Simulation summary

At the RPBE on r2SCAN+rVV10 geometries level, a wurtzite Al0.67Sc0.33N(0001) film sandwiched between two Mo(110) electrodes under short-circuit boundary conditions (8 cation planes thick, ordered alloy with zigzag chains of the rarer cation, bcc Mo strained to fit the film, abrupt single-domain model, with Sc in place of all the outermost cations at its top interface) (remark: not checked against measurements; carriers spilled into the film in r2SCAN+rVV10, so barriers and fields reflect a pinned band edge, not the interface; such voltages were far off in lab checks, mostly with the wrong sign) shows a built-in voltage (top electron barrier minus bottom, at zero displacement field) of -0.30 V. At the LDA on r2SCAN+rVV10 geometries level, a shorted capacitor of wurtzite Al0.67Sc0.33N (0001) between Pt(111) electrodes (8 cation planes thick, ordered alloy with zigzag chains of the rarer cation, fcc Pt strained to fit the film, abrupt single-domain model, with Ta in place of the metal of the electrode's first plane at its top interface) (remark: not checked against measurements; an electrode reconstructed; such voltages were far off in lab checks, mostly with the wrong sign) shows a built-in voltage (top electron barrier minus bottom, at zero displacement field) of -0.67 V.